{"compound": "HfZr2MoC4", "space_group": "R3m", "system": "Hf_Zr^{0} (site 1 of 2), 32-atom cell, from the pure elements", "method": "r²SCAN", "remark": "doubtful: the cell's symmetry or starting geometry may have kept it from a lower structure", "formation enthalpy [eV]": -0.19}
{"compound": "Zr6N2O (001)", "space_group": "Pnnm", "system": "14.6 Å film", "method": "HSE", "work function [eV]": 2.91}
{"compound": "NiAgCu4", "space_group": "P-3m1", "method": "r²SCAN", "net magnetic moment μ [Bohr magnetons per atom]": 0.06}
{"compound": "ZrSnS4", "space_group": "Pmc2_1", "method": "r²SCAN+D3(BJ)", "harmonic average of the effective mass of holes over crystal directions [mₑ]": 0.796}
{"compound": "WIrRh2", "space_group": "Amm2", "system": "Ir_W^{0} (site 2 of 2), 32-atom cell", "method": "GGA-PBEsol", "DOS within ~0.4 eV of E_F [states/eV per atom]": 0.808}
{"compound": "MgCd5S6", "space_group": "P3m1", "system": "As substituting for S (site 2 of 6), 1 in 18", "method": "HSE", "energy of substitution [eV]": 2.77}
{"compound": "In4Al2AsSb5", "space_group": "C2", "method": "HSE", "average bond length from In to its 4 closest atoms [Å]": 2.800}
{"compound": "Hf4ZnInC2", "space_group": "P-6m2", "system": "Ge substituting for In, 1 in 4", "method": "rev-vdW-DF2", "DOS within ~0.4 eV of E_F [states/eV per atom]": 0.466}